Computed values

Within optB86b-vdW on r2SCAN geometries, Cr_{i} in CoSi2 (space group Fm-3m) is found to have a Cr site moment, m(Cr) of 1.23 μB.

The band of the Si-O stretch of OH bonded to Si (mixed with the motion of the slab's own bonds; the higher in wavenumber of 2 such; 2 modes per cell) at the reacting site after the step O-HfCl3* + H2O → O-HfCl2(OH)* + HCl (earlier: HfCl4 binds at O-H and loses Cl as HCl) on OH-terminated α-cristobalite SiO2(101) with 4.9 single Si-OH groups per nm² (A_cell = 1.6 nm²) was studied in r2SCAN+rVV10 (remark: the product may have lower forms), where its average length of the stretching bonds equals 1.613 Å, its Cartesian force constant of the bonded pair projected onto the bond axis equals 28.9 eV/Å² and its fraction of the band's vibrational character from the assigned motion equals 62 %.

polar orthorhombic HfO2 (space group Pca2_1) with 3.12% of the cations replaced by Sr and 6.25% by Ta (0 GPa, one Hf29Ta2SrO64 quasirandom supercell, spatially uniform +P to −P switching, tetragonal pathway) was studied in LDA (remark: the same calculation in r2SCAN+rVV10 missed its lab check; real films switch at far lower fields), where its intrinsic Ec from the steepest slope of the path (forward) equals 16.2 MV/cm and its theoretical intrinsic coercivity from the steepest slope of the polarization-reversal path, backward equals 16.6 MV/cm.

the reaction Mo(NH2)(PF3)2* → Mo(NH2)(PF3)* + PF3* on Mo/N-terminated β-Mo2N(001) was studied in rev-vdW-DF2 (remark: this method puts whole depositions too far uphill), where its ΔrE for separately adsorbed species equals 0.03 eV.

Within r2SCAN, interstitial F at the coincidence interface of Si-terminated NiSi2(111) with O-terminated α-quartz SiO2(0001) (0.88 nm² of interface per solute atom, surface cell ratio 7:4, relative rotation 19.1°, residual SiO2 strain 2.4% / 2.4%) (remark: this method missed its lab check; an idealized interface, with no sites tried inside the SiO2; the partner has distorted; the conductor would break within itself first; the bare oxygen-rich face may have a lower form) is found to have a change in Griffith work of interfacial separation per solute atom (Rice-Wang, negative if embrittling), solute on the NiSi2 fracture surface of -0.03 eV and a ΔW_sep (solute on the NiSi2 fracture surface) of -0.01 J/m^2.

polar Pca2₁ ZrO2 with anion-site N at 3.12% and charge-compensating O vacancies at 1.56% of the O sites ((111) film at 0% biaxial strain, Zr32O61N2 cell, lowest unconstrained path found for polarization reversal in 32 formula units) was studied in r2SCAN (remark: not checked against measurements; its saddle is one of uniform reversal), where its energy barrier to polarisation reversal, ΔEb equals 31.2 meV per formula unit.

He_{i} diffusion in NiSi2 (space group Fm-3m) (He takes an Si lattice site and ejects that atom along the path, under 1 bar of He gas, ideal dilute solution with no compound formed) was studied in r2SCAN + harmonic transition-state theory (remark: not checked against measurements; a lower path may have been missed), where its log₁₀ of the permeability Φ (atoms m⁻¹ s⁻¹) at 100 °C equals -53.6, its log₁₀ of the permeability Φ (atoms m⁻¹ s⁻¹) at 400 °C equals -22.3 and its log₁₀ of the permeability Φ (atoms m⁻¹ s⁻¹) at 800 °C equals -7.7.

Within HSE06, the Ti_{Zr}-N_{O} complex in monoclinic ZrO2 (charge 0, spin 1/2, on the O site with 3 Zr at a mean 2.09 Å, about C1 symmetry, nucleus: O with 3 Zr at 2.14 to 2.23 Å and 1 Ti at 2.35 Å, 2.91 Å from the atom with the most spin) (remark: this charge is never the stable one) is found to have a ¹⁷O A-tensor eigenvalue of smallest magnitude of -5.19 MHz, a ¹⁷O HFC principal value Aii (second largest in magnitude) of -5.26 MHz, an oxygen-17 hyperfine interaction tensor eigenvalue farthest from zero of -14.1 MHz and a core-polarization contribution to the ¹⁷O isotropic hyperfine coupling constant of 2.17 MHz.